rev-vdW-DF2 gives interstitial O in the subsurface of Co/Si-terminated CoSi2(110) (O adlayer at 4.9 at./nm² (4 at./cell), most weakly held atom buried at its energetically preferred site 2.15–4.3 Å down, rest of the layer still on the surface) a height h of O above the top atoms of the bare surface of -2.76 angstrom, an O–Si nearest-neighbour distance of 1.70 angstrom, an O–Co nearest-neighbour distance of 1.97 angstrom, a minimum separation between this O and the remaining O adatoms of 4.32 angstrom and a QTAIM charge of O of -1.56 e.